compound & system & functional & IAO charge on Y [e] & total IAO charge on coordinated H$_{3}$SiO$_{4}$ [e] & average IAO charge per water ligand [e] & OH ligand charge (IAO) [e] & max q$_{IAO}$(H) [e] \\
\hline
[Y(H$_{3}$SiO$_{4}$)(OH)(H$_{2}$O)$_{6}$]⁺ in aqueous solution & square antiprismatic, singlet, ligand bound by 1 O, protonated at O ×3; ligand, in any protonation state: silicate & ωB97M-V/SMD//B3LYP-D4 with no outer waters & 1.39 & -0.72 & 0.14 & -0.54 & 0.429 \\